r²SCAN+rVV10 gives a dangling bond on an N atom bonded to two Ga and one Al, near SiO2/polar-Al0.25Ga0.75N interfaces (0.8 Å into the Al0.25Ga0.75N from interface 2, the N face, (000-1), of Al0.25Ga0.75N against SiO2, total charge 0, reaction: N• + H2 → N-H + H) (remark: one path at one site in one model; not checked against measurements) a barrier height for the reverse reaction of 0.69 eV.
transition-state theory with Eckart tunneling on r²SCAN-D4//ωB97X-D3(BJ) gives the gas-phase reaction HCl + Si(NH2)4 → NH3 + SiCl(NH2)3 (second reactant: a molecular model of an amino group; surface modeled: silicon nitride) (remark: not checked against measurements; overstated, as the saddle lies below the reactants) a log10 of the high-pressure-limit rate constant (cm³ molecule⁻¹ s⁻¹) at 100 °C of -10.7, a log10 of the high-pressure-limit rate constant (cm³ molecule⁻¹ s⁻¹) at 200 °C of -11.2, a log10 of the high-pressure-limit rate constant (cm³ molecule⁻¹ s⁻¹) at 300 °C of -11.5 and a log10 of the high-pressure-limit rate constant (cm³ molecule⁻¹ s⁻¹) at 400 °C of -11.7.
PBEsol ΔSCF on r²SCAN+rVV10 geometries gives a C atom (in C2H6Al; bonded to 3 H and Al, and to Al of the surface) of reacted AlMe3 (split into C2H6Al (on Al and O) and CH3 (on Al)) on bare amorphous Al2O3 substrate (coverage = 0.90/nm2) (remark: not checked against measurements; one small patch, and a learned potential made the glass; other products may be lower) a C 1s core-level shift (CLS) referenced to C coordinated by 3 H and Al in the free AlMe3 molecule of 1.07 eV.
RPBE gives Si dangling-bond defect of the Si_2O≡Si type near the interface of HfO2 on Si(001) (0.6 Å into the Si from interface 2, the lower (001) face of Si against HfO2, total charge 0, reaction: Si-H + H′2 → Si-H′ + HH′) (remark: one path at one site in one model; the products have a lower arrangement; the same calculation in HSE06 missed its lab check) a final-state energy relative to the isolated neutral passivated site and gas-phase H2 of 1.23 eV.
r²SCAN+rVV10 predicts that perovskite SrTiO3 with 4 Ca for Sr in 8 formula units (one quasi-random cell, (001) film at +2% biaxial strain, space group Pm) (remark: not checked against measurements; for one orientation of the dopants) has a mean in-plane stress (positive for tension) of 3.7 GPa.
DFT-PBEsol gives the AlN(10-10)-supported Mo_6 cluster (bare support) (adsorption only, no surface reaction) (remark: the same calculation in r2SCAN+rVV10 missed its lab check; a larger cell may hold a lower, longer shape; the flat form isn't level) an energy of the heaped or upright form less the flat-lying form of 0.69 eV.
rev-vdW-DF2 gives SiH4(a) → SiH3(a) + H(a) on the (110) face of CsCl-prototype RuSi terminated by both Ru and Si (remark: this method missed its lab check; it probably has a faster way to split) an Ea from the adsorbed reactant of 0.35 eV and an apparent activation barrier, referenced to the gas-phase reactant of -1.21 eV.
optB88-vdW//rev-vdW-DF2 gives the surface reaction RhH(PF3)4_ads → RhH(PF3)3_ads + PF3_ads at the Al/Rh-terminated (110) surface of RhAl (remark: this method puts whole depositions too far uphill) a ΔE_rxn (species adsorbed separately) of -2.94 eV.